| compound | symmetry | system | method | result |
|---|---|---|---|---|
| ErHf2Ga4 | I4/mmm, no. 139 | - | PBEsol | D_calc 10.05 g/cm3; avg. NN distance rNN 2.742 Å; a-axis length 6.780 Å; lattice constant c 5.773 Å; ⟨dNN⟩ (Hf site, 10-fold coordination) 2.855 Å |
| atokite (Pd3Sn) | - | -3% biaxial (001) strain at constant perpendicular cell length | r2SCAN | strain energy per atom 36.82 meV atom⁻¹; average in-plane stress (tensile positive) -13.28 GPa |
| Sc3Hf2TaCo6 | Cmmm | - | r2SCAN | density of states within about 0.4 eV of the Fermi energy 0.405 states/eV per atom; DOS spin polarization near EF 63.95 %; Hill shear modulus 80.08 GPa; VRH Young's modulus 200.7 GPa; largest on-site spin moment 1.271 μ_B; Poisson's ratio (Voigt–Reuss–Hill average) 0.253 |
| Ni5Ag4 | I4/mmm | on the lattice of Pd5Ag4 | LDA | net magnetization 0.29 μ_B/atom |